{"compound": "H_i close to the Si(001)–Si3N4 boundary", "system": "8.5 Å into the Si from interface 1, bonded to 2 Si at charge +1, bonded to 1 Si at charge -1", "method": "TASK", "remark": "one site in one model; a metastable level in HSE06; the same calculation in HSE06 missed its lab check", "transition level above valence band of Si (+1/0) [eV]": 0.73, "transition level above valence band of Si (0/-1) [eV]": 0.63}
{"compound": "Si monovacancy near the SiO2/Si(001) interface (model 3)", "system": "2.0 Å into the Si from interface 2, Si coordination 4", "method": "r²SCAN", "remark": "one site in one model; one charge is only metastable; a nearby site is lower; a lower state of another sort isn't counted; the same calculation in HSE06 missed its lab check", "transition level above valence band of Si (+2/+1) [eV]": -0.19}
{"compound": "an O vacancy near the interface of HfO2/SiO2 on Si(001)", "system": "0.1 Å into the amorphous SiO2 from interface 1, the upper (001) face of Si against SiO2, at a site bonded to 2 Si", "method": "HSE", "remark": "one site in one model; one charge is only metastable; this method missed its lab check", "transition level above valence band of Si (0/-1) [eV]": 3.13, "transition level below conduction band of Si (0/-1) [eV]": -2.00, "transition level above valence band of amorphous SiO2 (0/-1) [eV]": 7.08, "transition level below conduction band of amorphous SiO2 (0/-1) [eV]": 0.40, "transition level above valence band of amorphous HfO2 (0/-1) [eV]": 6.32, "transition level below conduction band of amorphous HfO2 (0/-1) [eV]": -0.77}
{"compound": "V_Si near the HfO2/Si(001) interface", "system": "on the Si side, 8.5 Å from interface 1 (HfO2 on the top (001) face of Si), site with 4 Si nearest neighbors", "method": "TASK", "remark": "one site in one model; the defect moves or rebonds away from this site; not converged with the cell's size; the same calculation in HSE06 missed its lab check", "transition level above valence band of Si (0/-1) [eV]": 0.51, "transition level above valence band of Si (-1/-2) [eV]": 0.91}
{"compound": "H_i close to the Si(001)–Si4O5N2 boundary", "system": "bonded to 1 N (charge +1) or 1 Si (charge -1), 0.9 Å into Si from interface 1", "method": "HSE", "remark": "one site in one model; one charge is only metastable; a lower state of another sort isn't counted; its depth differs with its charge; this method missed its lab check", "transition level above valence band of Si (+1/0) [eV]": 1.76, "transition level below conduction band of Si (+1/0) [eV]": -0.63, "transition level above valence band of amorphous Si4O5N2 (+1/0) [eV]": 4.25, "transition level below conduction band of amorphous Si4O5N2 (+1/0) [eV]": 1.75}
{"compound": "O vacancy near an interface of the Hf0.5Zr0.5O2/SiO2/Si(001) stack", "system": "2.8 Å into the amorphous Hf0.5Zr0.5O2 from interface 3, the second interface of SiO2 with Hf0.5Zr0.5O2, at a site bonded to 1 Hf + 3 Zr", "method": "HSE", "remark": "one site in one model; a metastable level; this method missed its lab check", "transition level above valence band of Si (+1/0) [eV]": 0.32, "transition level below conduction band of Si (+1/0) [eV]": 0.81, "transition level above valence band of amorphous Hf0.5Zr0.5O2 (+1/0) [eV]": 3.56, "transition level below conduction band of amorphous Hf0.5Zr0.5O2 (+1/0) [eV]": 1.75, "transition level above valence band of amorphous SiO2 (+1/0) [eV]": 4.18, "transition level below conduction band of amorphous SiO2 (+1/0) [eV]": 3.30}
{"compound": "near-interface O vacancy in Si2N2O/Si(001)", "system": "2.3 Å from interface 2 in a-Si2N2O, coordinated by 2 Si", "method": "HISS", "remark": "one site in one model; a metastable level in HSE06; includes a wider rearrangement of the stack; the same calculation in HSE06 missed its lab check", "transition level above valence band of Si (+2/+1) [eV]": 0.08}
{"compound": "a Si dangling bond (backed by two Si and one O) near the interface of Al2O3 on Si(001)", "system": "0.6 Å into the Si from interface 1, the upper (001) face of Si against Al2O3", "method": "r²SCAN", "remark": "one site in one model; the same calculation in HSE06 failed its lab check", "transition level above valence band of Si (+1/0) [eV]": 0.33, "transition level above valence band of Si (0/-1) [eV]": 0.66}